Compound  Symmetry  Case  Method  Result
iron(II) diphosphate  C2/m  (010) facet, 4.0 Å thick film  DFT (PBEsol)  VBM depth below vacuum 4.88 eV
H₂MnOCl₂  Pnma  P on the O site (P(O)), 25% P substitution  r2SCAN meta-GGA  a-axis length 9.189 angstrom; b-axis lattice constant 3.587 angstrom; length of lattice vector c 12.63 angstrom; mean dopant–neighbour distance over the 2 closest atoms 1.409 angstrom
CoC4N2H4Cl2  -  sheet  DFT (PBEsol)  largest local spin magnetic moment μ_spin 0.861 μ_B
Pb2CN2BrCl  Cm  -  DFT (PBEsol)  bulk elastic modulus 36 GPa